First-principles data

Q: What does r2SCAN-D4//ωB97X-D3(BJ) give for the electron-attachment-induced cleavage of vapor-phase InClBr2 into neutral InClBr and the atomic bromine anion (remark: not checked against measurements)?
A: The reaction threshold energy from thermochemistry at 0 K is -0.19 eV.